First-principles data

1. hafnium nitride in Fm-3m, cubic, fully relaxed (110)[1-10] shear deformation: DFT (r2SCAN) (remark: not checked against measurements; approximate; only a few wavevectors were tested) true stress at the first instability (by a soft phonon) 23.5 GPa, engineering shear strain at the first instability 10.4 %
2. IrSi in Pnma, MnP-type structure, axes b < a < c, in tension along [010], other stresses relaxed: DFT (r2SCAN) (remark: not checked against measurements; approximate; only a few wavevectors were tested) true stress at the first instability (an elastic one) 12.4 GPa, engineering tensile strain at the first instability 15.3 %
3. iron monoaluminide in Pm-3m, cubic, fully relaxed (110)[001] shear deformation: DFT (r2SCAN) (remark: not checked against measurements; a lower, probably false magnetic state was set aside; run without spin, though a magnetic state lies lower at the highest stress; approximate; only a few wavevectors were tested) true stress at the first instability (by a soft phonon) 19.5 GPa, engineering shear strain at the first instability 14.3 %
4. zirconium diboride in P6/mmm, hexagonal, AlB2 structure, under uniaxial tensile stress along [2-1-10]: DFT (r2SCAN) (remark: not checked against measurements; approximate; only a few wavevectors were tested) true stress at the first instability (an elastic one) 41.7 GPa, engineering tensile strain at the first instability 10.6 %